r2SCAN+rVV10 run on GaN in the NaCl (B1) structure containing 12.5% scandium on the metal sites, unstressed, disorder represented by a single Ga42Sc6N48 quasirandom cell (remark: this method missed its lab check) finished: energy relative to the wurtzite phase = 665.1 meV per formula unit
optB88-vdW//rev-vdW-DF2 run on splitting of chemisorbed CH3NC(CH3)N into adsorbed CH3NC(CH2)N and a hydrogen adatom on Al-terminated RuAl(100) (remark: the same calculation in rev-vdW-DF2 missed its lab check; the program warned about an electronic state) finished: intrinsic activation energy of the surface step, from the adsorbed reactant = 1.34 eV
ωB97M-V//PBE0-D3(BJ) run on gaseous WCl5(NH3) finished: multiplicity of the most stable spin state = 2
scalar-relativistic r2SCAN run on an isolated pair of neutral He and As atoms, lowest electronic state found, relative to the separate atoms (remark: not checked against measurements) finished: pair interaction energy at an interatomic distance of 1.3 Å = 4.455 eV, pair interaction energy at an interatomic distance of 1.4 Å = 3.456 eV, pair interaction energy at an interatomic distance of 1.5 Å = 2.843 eV, pair interaction energy at an interatomic distance of 1.6 Å = 2.466 eV, pair interaction energy at an interatomic distance of 1.8 Å = 1.759 eV, pair interaction energy at an interatomic distance of 2 Å = 0.995 eV
ωB97M-V/SMD//B3LYP-D4 run on transition state in the aqueous cleavage of the Si-O bond of Si(CH3)3-OSi(OH)3 (a cluster model of a silylated oxide or low-k film) by H3PO4 with H3O⁺, 3 further explicit waters, etchant at 1 mol/L, its parts already together, direct path with no adduct; at this point: Si-O forms, Si-O breaks and 2 H transfers finished: Si-O Wiberg bond order (bond to the leaving group) = 0.39, partial charge on the central Si from IAO population analysis = 1.50 e, IAO charge on the leaving O = -0.86 e, Wiberg index of the developing Si···O bond = 0.22
HSE06 + transition-state theory with r2SCAN prefactors run on oxygen vacancy in amorphous indium–gallium–zinc oxide (In:Ga:Zn atomic ratio 1:3:6), independent structural model 2 with 154 atoms (remark: a learned potential made the glass; not checked against measurements; corrected for the glass's own relaxation) finished: lg(D / cm² s⁻¹) at 100 °C, Fermi level at EC, with trapping at charge 0 = -25.3, lg(D / cm² s⁻¹) at 200 °C, Fermi level at EC, with trapping at charge 0 = -20.1, lg(D / cm² s⁻¹) at 300 °C, Fermi level at EC, with trapping at charge 0 = -16.7, lg(D / cm² s⁻¹) at 400 °C, Fermi level at EC, with trapping at charge 0 = -14.4
r2SCAN with half a core hole run on amorphous In-Ga-Zn oxide (In:Ga:Zn = 4:2:3), O atom (of a hydroxyl; neighbours Zn at 2.00 Å (which has 4 O), In at 2.13 Å (6 O), In at 2.22 Å (6 O); H at 1.026 Å; 1.03 Å from the defect) at interstitial H (charge +1; as a hydroxyl; nearest metals Zn at 2.2 Å, Zn at 2.6 Å, In at 2.6 Å, In at 2.7 Å and In at 2.8 Å), 1 eV broadening, energy scale calibrated to ZnO's measured peak (remark: such values missed their lab check; a learned potential made the glass) finished: leading-edge position of the O K-edge XAS at σ_abs = 0.25 Mb = 533.57 eV, E_centroid (O K-edge XAS, 528–548 eV) = 540.32 eV, energy of the 1st of 2 peaks in the oxygen K-edge X-ray absorption spectrum = 536.8 eV, O K-edge NEXAFS peak energy (2nd peak out of 2) = 541.6 eV
r2SCAN+rVV10//rev-vdW-DF2 run on reaction Mo((CH3)3CN)2(N(CH3)2)2* → Mo((CH3)3CN)(N(CH3)2)2* + (CH3)3CN* on Mo(110) precovered with 9.1 NH per nm², simulation cell of 1.75 nm² in the surface plane (remark: the same calculation in rev-vdW-DF2 missed its lab check on clean surfaces' barriers; the layer rearranges into a higher form than its reference, and a lower one may exist) finished: transition-state level on the energy profile, with the gas-phase reactant as zero = -0.35 eV
r2SCAN ΔSCF on r2SCAN+rVV10 geometries run on clean (010)-oriented NiSi surface (Pnma convention, b shorter than a and c), Cl atom (bonded to Al, and to Ni of the surface) of intact adsorbed AlCl3, surface coverage 0.89 nm⁻² (remark: not checked against measurements; the thin slab distorts; the surface is metastable, as it has a lower form) finished: BE(Cl 2p3/2) + Φ(adsorbate-free surface) − BE(Cl 2p3/2, Cl bonded to Al in AlCl3 gas) = -2.72 eV, Cl 2p3/2 initial-state shift vs. Al-bound Cl in AlCl3(g), adsorbate-free surface work function added = -0.03 eV, final-state term of ΔBE(Cl 2p3/2) vs. Cl bonded to Al in gas-phase AlCl3, after adding the work function Φ of the adsorbate-free surface = -2.69 eV
PBEsol with spin–orbit coupling + Landauer transport run on Cu solute at the fcc Ir Σ3 (111)[1-10] STGB (coherent twin), solute in place of Ir, solute density per area 1.3 nm⁻² (remark: the same calculation in r2SCAN missed its lab check on pure metals' clean boundaries; may not be converged) finished: solute-induced increase in specific grain boundary resistance = 0.096 fΩ m², resistance–area product (RA) = 0.234 fΩ m², mean electron reflection probability = 29.8 %, Landauer conductance per unit area = 1.273 ×10¹⁵ S/m²
r²SCAN run on amorphous indium gallium zinc oxide (In:Ga:Zn = 1:2:1 in atomic ratio) with interstitial hydrogen, defect charge +1, hydroxyl bridging Ga and In via its O, with bonds of 1.85 and 2.11 Å respectively, H to next O 1.57 Å (remark: a learned potential made the glass; this method's wavenumbers just missed their lab check) finished: harmonic O–H stretch wavenumber = 2943 cm^-1, bond length d(O-H) = 1.003 Å, QB(H) = 0.65 e
r²SCAN run on H_O (one H on an O site) in amorphous In-Ga-Zn oxide with In:Ga:Zn = 1:4:1, mean across sites (remark: a learned potential made the glass; not checked against measurements; the RPA puts such levels lower in energy; some of its traps are shallow in r2SCAN, and may ionise in a larger cell) finished: E_CBM - E(+/−) = -0.73 eV, position of the +1/-1 charge-state transition below the conduction band bottom, once each charge state has taken any downhill hop = -0.79 eV
ωB97M-V/C-PCM//B3LYP-D4 run on aqueous-phase oxidation of Ge(OH)3-H at the Ge-H bond by the HO2⁻ anion, stepwise oxidative pathway, 1 M etchant, 3 added explicit waters (remark: this method missed its lab check; probably too high, as this functional overestimates saddles with a long O-O bond; ωB97M-V's barriers for Ge and SiGe are far above those from measured etch rates) finished: ΔG‡ at 25 °C (maximum rise in G from the reactants or any prior minimum) = 95.9 kJ mol⁻¹, lg(k/s⁻¹) per bond from Eyring theory at 25 °C and c(etchant) = 1 mol/L = -4.0
LAK + Boltzmann transport with a constant relaxation time run on orthorhombic Pt2Ga in Pmma, structure optimized with r2SCAN, axes chosen so that a > c > b (remark: the same calculation in r2SCAN missed its lab check on Hall coefficients for a constant mean free path) finished: ordinary RH at 295 K (H ∥ a, low-field limit, negative if electron-like) = -26.1 ×10⁻¹⁰ m³/C, weak-field ordinary Hall coefficient at 295 K with the magnetic field along the b axis = -29.0 ×10⁻¹⁰ m³/C, normal Hall coefficient at 295 K in a weak magnetic field parallel to c (negative for n-type conduction) = 2.53 ×10⁻¹⁰ m³/C, 295 K ordinary Hall coeff. (low field, avg. over directions, − for electrons, + for holes) = -17.5 ×10⁻¹⁰ m³/C
HSE06 ΔSCF run on amorphous InGaZnO4 with an amorphous Al2O3 overlayer, Al atom (bonded to 4 O at 1.75 to 1.80 Å; 3.2 Å from the defect's centre; 0.4 Å into the amorphous Al2O3 from the interface) at interstitial H (charge +1; 2.2 Å into the amorphous InGaZnO4 from the interface) in a stack (remark: atoms' shifts narrowly missed their lab check; one small model of the interface; includes a wider rearrangement of the stack; the frozen core made Al's shifts 12% off in test molecules) finished: ΔBE (Al 2p, same atom, with defect minus without) = 0.55 eV
r2SCAN + a wind-force scattering model run on W in Im-3m, jump of one solute Pt atom into a neighboring W vacancy, 2.74 Å jump with fractional vector 0.5, 0.5, 0.5 (remark: this method missed its lab check; its sign is often wrong in transition metals) finished: wind effective charge–resistivity product K for current along the hop direction (negative if the atom is pushed with the electrons) = -335 μΩ·cm
DD-PBE0 on HSE06 geometries run on monoclinic HfO2 in P2_1/c, O monovacancy, charge -1, spin 1/2, on the O site with 4 Hf at a mean 2.20 Å, about C1 symmetry, nucleus: Hf with 7 O at 2.04 to 2.26 Å, 5.75 Å from the atom with the most spin finished: local spin population from Voronoi analysis = 0.013 electrons
r2SCAN+rVV10//rev-vdW-DF2 run on conversion of the ring species cyclo[CCCH2CH2CHCHCH2CH]* to cyclo[CCCH2CH2CCHCH2CH]* with release of H* onto Ru(0001) (remark: not checked against measurements) finished: energy change of the surface reaction, each species adsorbed on its own = -0.15 eV
LAK on r2SCAN geometries run on amorphous InGaZnO_x (In/Ga/Zn molar ratio 3/1/1), In atom (bonded to 5 O; 3.62 Å from the defect) at an O vacancy holding one H (charge -1; as H on metal; the missing O was bonded to 3 In; nearest metals In at 1.8 Å, In at 2.0 Å, In at 2.5 Å, Zn at 2.6 Å and In at 3.6 Å) (remark: such values missed their lab check, which had only other elements; a learned potential made the glass; metals trap two of the electrons, and in HSE06 such forms are almost never as stable as charge +1) finished: C_Q(¹¹⁵In) = -299 MHz
DD-PBE0 on HSE06 geometries run on alpha-Al2O3 in R-3c, Al-site C paired with an Al monovacancy, charge +3, spin 5/2, about C1 symmetry, nucleus: O with 4 Al at 1.86 to 2.07 Å, 2.46 Å from the atom with the most spin finished: isotropic part of the ¹⁷O hyperfine tensor = -4.42 MHz, ¹⁷O anisotropic hfi parameter (A∥ − a)/2 = -4.42 MHz, ¹⁷O quadrupole coupling constant = -0.71 MHz, local spin population from Voronoi analysis = 0.132 electrons
ωB97M-V//ωB97X-D3(BJ) run on gaseous CH3OCH2C(CH3)OH (remark: not checked against measurements) finished: adiabatic electron affinity = 0.08 eV
HSE run on α-quartz SiO2 in P3_221, O self-interstitial paired with the O self-interstitial, charge 0, spin 1, about C1 symmetry, nucleus: O with 1 O at 1.20 Å, part of the defect and with the most spin finished: isotropic part of the ¹⁷O hyperfine tensor = -34.9 MHz, ¹⁷O anisotropic hfi parameter (A∥ − a)/2 = 47.2 MHz, ¹⁷O quadrupole coupling constant = -8.42 MHz, asymmetry parameter of the electric-field-gradient (EFG) tensor = 0.06, local spin population from Voronoi analysis = 0.998 electrons, atomic s spin population ρs (PAW sphere) = 0.014 electrons
PBE0-D3(BJ)//ωB97X-D3(BJ) run on gas-phase dissociative ionization e⁻ + SiHMe(OEt) → SiH(OEt) + CH3⁺ + 2 e⁻ (remark: not checked against measurements) finished: 0 K thermochemical threshold energy = 12.37 eV
ωB97M-V/SMD//B3LYP-D4 run on second transition state in the aqueous cleavage of the Si-N bond of Si(NHSiH3)3-NH2 (a cluster model of silicon nitride) by HO2⁻ (keeping its O-O bond), 3 further explicit waters, etchant at 1 mol/L, associative path; at this point: H transfer finished: Si-N Wiberg bond order (bond to the leaving group) = 0.59, partial charge on the central Si from IAO population analysis = 1.70 e, IAO charge on the leaving N = -0.86 e